Calculated properties

compound & symmetry & theory & remark & result \\
\hline
tetragonal CuSr$_{2}$H$_{6}$ & I4/mmm & r2SCAN meta-GGA & - & mean Bader charge (Sr) 1.48 e; mean Bader charge (Cu) 0.28 e; mean Bader charge (H) -0.54 e \\
monoclinic Mo$_{3}$V$_{4}$Nb$_{2}$ & C2/m & r2SCAN meta-GGA & - & field gradient Vzz (Nb) 0.87 ×10²¹ V/m²; field gradient's asymmetry (Nb) 0.48; quadrupole coupling size (Nb) 6.74 MHz; highest NQR line (Nb) 1.10 MHz \\
orthorhombic Zn$_{2}$PtIr$_{2}$MgY$_{3}$ & Amm2 & r2SCAN meta-GGA & - & energy of formation -0.83 eV per atom \\
orthorhombic MgGdRbTe$_{3}$ & Cmcm & r2SCAN+rVV10 & - & electrons per atom (filled shells, Rb 4p) 6.0; band centre from the valence band top (filled shells, Rb 4p) -10.92 eV; electrons per atom (filled shells, Gd 5d) 1.9; electrons per atom (filled shells, Gd 4f) 7.1; band centre from the valence band top (filled shells, Gd 4f) -5.04 eV; electrons per atom (filled shells, Te 5s) 1.8 \\
triclinic NaAu(CN$_{3}$S$_{2}$)$_{2}$·3H$_{2}$O & P$\bar{1}$ & r2SCAN+rVV10 & - & shear modulus 6.7 GPa; Young's modulus 18.1 GPa; Poisson ratio 0.34; density 2.82 g/cm³; hydrostatic bulk modulus 17.3 GPa; universal anisotropy index 4.4 \\
orthorhombic VNb$_{2}$Ti$_{2}$B$_{6}$ & Cmmm & r2SCAN meta-GGA & - & interband ε2 (0.5 eV) 53; interband ε2 (0.75 eV) 49; interband ε2 (1 eV) 36; interband ε2 (1.25 eV) 32; interband ε2 (1.5 eV) 32; interband ε2 (2 eV) 23 \\
tetragonal FeRb$_{3}$Cl$_{5}$ & I422 & r2SCAN+U+rVV10 & - & energy of formation -1.92 eV per atom \\
cubic Cr$_{4}$InCuSe$_{8}$ & F$\bar{4}$3m & r2SCAN meta-GGA & - & effective density of valence states at 300 K 1.9e+20 per cm³; distance to the next valence band of its spin 0.00 eV; distance to the valence top of the other spin 0.06 eV \\
monoclinic Bi$_{4}$In$_{2}$YBa$_{2}$ & C2/m & r2SCAN+rVV10 & - & unscreened plasma energy of free electrons 2.76 eV; least unscreened plasma energy over polarisations 1.74 eV; lowest plasmon 10.49 eV; sunlight absorbed by an opaque piece 55 %; daylight through a 10 nm film 29 %; width of hyperbolic range 0.00 eV \\
orthorhombic GaCe$_{3}$S$_{6}$ & Cmc2$_{1}$ & r2SCAN meta-GGA & - & net moment 0.30 μB per atom \\
A15 Ta$_{3}$Sb & - & r2SCAN meta-GGA & - & colour CIELAB (L*) 78; colour CIELAB (a*) 2; colour CIELAB (b*) -3; colour CIELAB (C*) 4 \\
tetragonal SnMgSc$_{6}$ & P4/mmm & r2SCAN meta-GGA & metallic, and in good metals electrons carry most of the heat & bulk over shear modulus 1.56; longitudinal sound speed 5.55 km/s; transverse sound speed 3.26 km/s; mean sound speed 3.61 km/s; Debye temperature 375 K; minimum lattice thermal conductivity 0.82 W/(m K) \\
cubic VGaF$_{3}$ & Pm$\bar{3}$m & r2SCAN+U & - & nearest neighbours (V–F) 2.06 Å; nearest neighbours (Ga–F) 2.92 Å \\
monoclinic PtNiLa$_{2}$N & P2$_{1}$/m & r2SCAN meta-GGA & - & states at Fermi level with spin-orbit coupling 0.55 per eV per atom; cohesive energy with spin-orbit coupling 5.47 eV/atom \\
Sr2Ag2Ga & C2/m & r2SCAN meta-GGA & - & states at the Fermi level per eV per atom of its element (Sr 4d) 0.66; states at the Fermi level per eV per atom of its element (Ag 4d) 0.049; states at the Fermi level per eV per atom of its element (Ga 4s) 0.038; states at the Fermi level per eV per atom of its element (Ga 4p) 1.05 \\
monoclinic Re$_{3}$Rb$_{2}$Se$_{6}$ & C2/c & r2SCAN+rVV10 & - & hole mass (along b) 0.61 m_e; hole mass (normal to the ab plane) 2.9 m_e; hole mass (along a) 14 m_e \\
orthorhombic PtPdCo$_{2}$ & Cmmm & r2SCAN meta-GGA & - & magnetisation 1.07 T; spin polarisation at Fermi level -56 % \\
orthorhombic Ir$_{5}$RhNb$_{2}$ & Pbam & r2SCAN meta-GGA & - & unscreened plasma energy of free electrons 5.08 eV; least unscreened plasma energy over polarisations 4.66 eV; lowest plasmon 13.44 eV; sunlight absorbed by an opaque piece 38 %; daylight through a 10 nm film 8 %; width of hyperbolic range 0.00 eV \\
monoclinic Fe$_{2}$HgBr$_{8}$ & C2/m & r2SCAN+U+rVV10 & - & mean spins with what they induce (Fe) 5 μB \\
monoclinic CoYF$_{6}$ & C2 & HSE06 hybrid DFT & - & calculated band gap 4.14 eV \\
orthorhombic La$_{4}$AsP$_{2}$ & Cmcm & r2SCAN+rVV10 & - & resistivity times mean free path along worst axis 185 ×10⁻¹⁶ Ω m² \\
Li2BeGeS4 & I-4 & r2SCAN meta-GGA & - & mean Bader charge (Li) 0.89 e; mean Bader charge (Be) 1.68 e; mean Bader charge (Ge) 1.45 e; mean Bader charge (S) -1.22 e \\
orthorhombic CuNiTi & Pnma & r2SCAN meta-GGA & - & colour CIELAB (L*) 77; colour CIELAB (a*) -1; colour CIELAB (b*) -5; colour CIELAB (C*) 5 \\
SrMgGa2Si & Imm2 & r2SCAN meta-GGA & - & states at the Fermi level 0.26 per eV per atom \\
orthorhombic BiInZr$_{6}$ & Amm2 & r2SCAN meta-GGA & - & electrons per atom (filled shells, Bi 6s) 1.6; band centre from the Fermi level (filled shells, Bi 6s) -11.80 eV; electrons per atom (filled shells, Bi 6p) 3.5; band centre from the Fermi level (filled shells, Bi 6p) -3.66 eV \\
tetragonal Al$_{2}$Cu$_{2}$Ca & I4/mmm & r2SCAN meta-GGA & - & volume 18.2 Å³ per atom \\
SrAuSn & Pnma & r2SCAN meta-GGA & - & interband ε2 (0.5 eV) 17; interband ε2 (0.75 eV) 24; interband ε2 (1 eV) 25; interband ε2 (1.25 eV) 22; interband ε2 (1.5 eV) 16; interband ε2 (2 eV) 18 \\
SrRhPdP2 & I-4m2 & r2SCAN meta-GGA & - & electrons per atom (filled shells, Rh 4d) 8.5; band centre from the Fermi level (filled shells, Rh 4d) -2.72 eV; electrons per atom (filled shells, Pd 4d) 9.3; band centre from the Fermi level (filled shells, Pd 4d) -3.83 eV; electrons per atom (filled shells, P 3p) 3.8; band centre from the Fermi level (filled shells, P 3p) -4.57 eV \\
monoclinic BiDy$_{2}$K$_{3}$Te$_{6}$ & C2/m & r2SCAN+rVV10 shifted to the HSE06 gap & 4f levels left out & onset of direct absorption at 1 per μm 2.95 eV; calculated onset above band gap 0.27 eV; onset of direct absorption at 10 per μm 2.97 eV; direct absorption at 589 nm 0.00 per μm; efficiency of an ideal solar cell 0.5 μm thick by direct absorption 4.7 % \\
Hf6NbAl5 & Cmmm & r2SCAN meta-GGA & - & energy of formation -0.33 eV per atom \\
orthorhombic Ni$_{3}$AsSe & Pmc2$_{1}$ & r2SCAN meta-GGA & - & absorption of a small sphere in water (400 to 700 nm) 20 μm²/μm³; absorption of a small sphere in water (700 to 1350 nm) 5.4 μm²/μm³ \\
tetragonal Ga$_{3}$Au$_{4}$Ba$_{2}$Sb & P$\bar{4}$m2 & r2SCAN meta-GGA & - & electrons per atom (filled shells, Ga 4p) 2.4; band centre from the Fermi level (filled shells, Ga 4p) -3.00 eV; electrons per atom (filled shells, Sb 5s) 1.7; band centre from the Fermi level (filled shells, Sb 5s) -9.55 eV; electrons per atom (filled shells, Sb 5p) 3.8; band centre from the Fermi level (filled shells, Sb 5p) -3.28 eV \\